{"compound": "HfNb3Si3Ge", "space_group": "Pm", "method": "PBE", "⟨dNN⟩ (Nb site, 7-fold coordination) [angstrom]": 2.692}
{"compound": "Nb1 Pd2 Si4 Zr1", "space_group": "Pm", "method": "PBEsol", "⟨dNN⟩ (Nb site, 7-fold coordination) [angstrom]": 2.619}
{"compound": "WNb3Si4", "space_group": "Pm", "method": "PBE", "⟨dNN⟩ (Nb site, 7-fold coordination) [angstrom]": 2.653}
{"compound": "ZrNbO4", "space_group": "P21", "method": "PBEsol", "⟨dNN⟩ (Nb site, 7-fold coordination) [angstrom]": 2.101}